First-principles data

Task: estimate the DFT-LDA result for AlN:Hf with compensating cation vacancies, layered hexagonal with the layers fixed flat, cation-site fractions 6.25% Hf and 2.08% vacant (zero pressure, one Al44Hf3N48 SQS) (remark: not checked against measurements).
Answer: energy relative to the wurtzite phase 139.3 meV per formula unit

Task: estimate the harmonic transition-state theory on RPBE//rev-vdW-DF2 result for the elementary step SiH2Cl2* + * → SiH2Cl* + Cl* on Cu(111).
Answer: log10 of the backward rate constant in s⁻¹ (300 °C, per site at unit coverages) 5.6 and log10 of the reaction probability per collision from the gas (300 °C) -12.4

Task: estimate the PBEsol + transition-state theory with r2SCAN vibrations result for a native Al interstitial (Al_i) in Al3Cu2 (P-3m1) (remark: the same calculation in r2SCAN missed its lab check on diffusion in compounds).
Answer: log10 of the defect's own diffusion coefficient in cm²/s at 300 °C (in the basal plane) -6.0

Task: estimate the r2SCAN ΔSCF on r2SCAN+rVV10 geometries result for a surface Co atom (bonded to 9 Co, and to Mo of the adsorbate; 0.1 Å below the adsorbate-free surface's top heavy atom) beside intact adsorbed MoO2Cl2 on pristine cobalt (0001) substrate (at a coverage of 1.19/nm²) (remark: its lab check passed, but had no case like this; partly dissociated, with a bond stretched by over 18%; its calibration, in a metal, may not carry over; at best metastable, as a reacted form is lower; about the mean of a spin-split line).
Answer: core-level Co 2p3/2 binding energy (from the Fermi level, calibrated to one measured line) 778.43 eV

Task: estimate the r2SCAN meta-GGA result for Si3Ge (P-4m2) with Sb on 3.12% of the Ge sites (3.8×10²⁰ cm⁻³) (ordered alloy, periodic array of neutral dopants, at the undoped r2SCAN lattice, no spin-orbit coupling) (remark: not checked against measurements).
Answer: shift of the valence band edge on doping (aligned at the host's cores) -0.021 eV, spectral weight kept by the valence band edge 100 %, share of the valence band edge on Sb 1.2 %, shift of the conduction band edge on doping (aligned at the host's cores) -0.067 eV, spectral weight kept by the conduction band edge 97 % and share of the conduction band edge on Sb 4.0 %

Task: estimate the r2SCAN+rVV10//rev-vdW-DF2 result for the reaction Mo((CH3)3CN)2(N(CH3)2)2* → Mo((CH3)3CN)2(N(CH3)2)* + N(CH3)2* on Mo(110) precovered with 9.1 O per nm² (supercell area of 1.75 nm²) (remark: the same calculation in rev-vdW-DF2 missed its lab check on clean surfaces' barriers; the saddle has no imaginary mode on a rigid slab).
Answer: energy of the transition state relative to the gas-phase reactant -3.20 eV and energy of the transition state less that on the clean surface, both relative to the gas 1.34 eV

Q: What does scalar-relativistic ωB97M-V give for an isolated pair of neutral Kr and I atoms (lowest electronic state found, relative to the separate atoms) (remark: not checked against measurements)?
A: The interaction energy (1.3 Å apart) is 82.55 eV, the interaction energy (1.4 Å apart) is 58.00 eV, the interaction energy (1.5 Å apart) is 40.98 eV, the interaction energy (1.6 Å apart) is 29.25 eV, the interaction energy (1.8 Å apart) is 15.37 eV and the interaction energy (2 Å apart) is 8.051 eV.

Q: What does r2SCAN meta-GGA give for an ordered alloy with Sn substituting for 1 of 8 Al atoms in AlN (aluminum nitride) (P63mc) (wurtzite phase, neutral Al7SnN8 cell with P3m1 symmetry, sheared on the (10-10) plane in the [-12-10] direction, all other stresses relaxed to zero) (remark: run without spin, though a magnetic state lies lower at the highest stress; on a k-mesh that may miss the band edges)?
A: The calculated band gap (from the highest filled to the lowest empty level, so zero if the guest adds carriers, at 14% shear strain) is 0.00 eV, the calculated band gap (from the highest filled to the lowest empty level, so zero if the guest adds carriers, at 17.5% shear strain) is 0.00 eV, the calculated band gap (from the highest filled to the lowest empty level, so zero if the guest adds carriers, at 21% shear strain) is 0.00 eV, the calculated band gap (from the highest filled to the lowest empty level, so zero if the guest adds carriers, at 24.5% shear strain) is 0.00 eV, the calculated band gap (from the highest filled to the lowest empty level, so zero if the guest adds carriers, at 26.2% shear strain) is 0.00 eV and the calculated band gap (from the highest filled to the lowest empty level, so zero if the guest adds carriers, at 28% shear strain) is 0.00 eV.